formula	space group	functional	remark	formation energy per atom [eV/atom]	expt.
YbZrS2F2	P4mm, tetragonal	SevenNet-0 (machine-learned potential)	-	-2.6	-
LiHF2	R-3m, rhombohedral	DFT (r2SCAN)	-	-2.5	formation enthalpy = -225.22 kcal/mol, or -2.4416 eV/atom (298 K)
NbPtSe2Te2	P2/m, monoclinic	MACE-MPA-0 (machine-learned potential)	doubtful: it includes the strain energy of another functional's geometry	-0.4	-
Ca4CTeI2	C2/m, monoclinic	DFT (r2SCAN)	doubtful: it includes the strain energy of another functional's geometry	-1.2	-
MoSeTe	P6_3mc, hexagonal	DFT (LDA)	-	-0.5	-
ZrGeSi2O8	I-4, tetragonal	SevenNet-0+D3(BJ) (machine-learned potential)	-	-2.5	-
monoclinic Ba2BiTaO6	-	MACE-MPA-0 (machine-learned potential)	-	-2.7	-
Zr3TiO6Se2	Pm	DFT (PBEsol)	doubtful: it includes the strain energy of another functional's geometry	-2.7	-
BiPSeTe2	R3m, rhombohedral	PET-MAD-S 1.6+D3(BJ) (machine-learned potential)	-	-0.1	-
ZrTiSiGe	Pmm2, orthorhombic	DFT (PBE)	-	-0.5	-
Au2GeP2	Cmcm, orthorhombic	DFT (PBE)	-	0.0	-
VWS3Se	P3m1, trigonal	TPSS	doubtful: it includes the strain energy of another functional's geometry	-0.8	-
W4Ti intermetallic	R-3m, rhombohedral	PET-OMAD-S (machine-learned potential)	-	-0.1	-
Al4AsSb3	P-43m, cubic	DFT (r2SCAN)	-	-0.3	-
zinc manganese sulfide ZnMn2S4	Fd-3m, cubic	DFT (PBE)	doubtful	-0.6	-
cesium strontium calcium phosphide Cs5SrCaP3	I-4m2, tetragonal	DFT (PBE)	-	-0.4	-
cadmium lead telluride Cd5PbTe6	C2/m, monoclinic	PET-MAD-S 1.6 (machine-learned potential)	-	-0.4	-
chromium manganese sulfide CrMn2S3	C2/m, monoclinic	MACE-MPA-0 (machine-learned potential)	-	-0.5	-
CoCu intermetallic	Pmm2, orthorhombic	DFT (PBEsol)	-	0.2	-
WMoN2Br2	P-6m2, hexagonal	PBE+D3(BJ)	-	0.2	-
barium aluminum zirconium oxide BaAl2ZrO6	R32, rhombohedral	vdW-DF	doubtful: it includes the strain energy of another functional's geometry	-3.1	-
GeSb2SeTe3	Imm2, orthorhombic	DFT (PBEsol)	-	0.0	-
PbCdSSe	P4/mmm, tetragonal	DFT (r2SCAN)	-	-0.6	-
RuCo2PdSi8	Pmmm	DFT (LDA)	doubtful: it includes the strain energy of another functional's geometry	-0.5	-
copper cadmium nitride Cu2Cd2N	P4/mmm, tetragonal	PET-OMat-S (machine-learned potential)	-	0.4	-
layered perovskite LiLaNb2O7	I-4m2, tetragonal	DFT (LDA)	-	-3.2	-
Ge2BiAsTe5	P3m1, trigonal	rev-vdW-DF2	-	-0.1	-
NaLiAg2Se2	P4mm	DFT (LDA)	-	-0.6	-
yttrium indium nitride Y3InN4	R-3m, rhombohedral	SevenNet-0 (machine-learned potential)	-	-1.2	-
Ni3PdGeSi3	Pm, monoclinic	DFT (PBEsol)	-	-0.5	-
indium aluminum oxide InAlO2	P4/mmm, tetragonal	vdW-DF-cx	-	-1.6	-
indium aluminum phosphide InAl2P3	P3m1, trigonal	rVV10	-	0.1	-